Simulation summary

N-decorated O vacancy near the interface of amorphous HfO2 on amorphous InGaZn4O7 (1.8 Å into the amorphous InGaZn4O7 from interface 1) was studied in r2SCAN meta-GGA (remark: one site in one model; a metastable level in HSE06; the glass itself may hold the carrier; the same calculation in HSE06 missed its lab check), where its (0/-1) charge transition level above the VBM of amorphous InGaZn4O7 equals 1.22 eV. V_O defect in the interface region of a-Al2O3 on a-InGaZn4O7 (4.1 Å into the amorphous Al2O3 from interface 1, at a site bonded to 3 Al) was studied in HSE06 hybrid DFT (remark: one site in one model; one charge is only metastable; the defect moves or rebonds away from this site; not converged with the cell's size; a lower structure may be missing; this method missed its lab check), where its (+2/+1) charge transition level above the VBM of amorphous InGaZn4O7 equals 4.71 eV, its energy from the +2/+1 transition level up to the amorphous InGaZn4O7 CBM equals -2.24 eV, its (+2/+1) charge transition level above the VBM of amorphous Al2O3 equals 4.79 eV, its energy from the +2/+1 transition level up to the amorphous Al2O3 CBM equals 0.64 eV, its (+2/0) charge transition level above the VBM of amorphous InGaZn4O7 equals 3.81 eV and its energy from the +2/0 transition level up to the amorphous InGaZn4O7 CBM equals -1.33 eV.